hafnium monosilicide (HfSi) (Cmcm, orthorhombic) by DFT-r2SCAN -> incompressibility 161 GPa
α-quartz GeO2 (P3221) by DFT-r2SCAN -> incompressibility 41 GPa [measured: bulk modulus 39.1 GPa (quartz structure, isothermal, neutron diffraction compression)]